chalcopyrite CdGeAs2 / PET-OMat-S (machine-learned potential) / ΔEf: -0.08 eV per atom [expt.: formation enthalpy = -64.8 kJ/mol]
IrPt2Al4 in C2/m, monoclinic / GGA-PBEsol / ΔEf: -0.69 eV per atom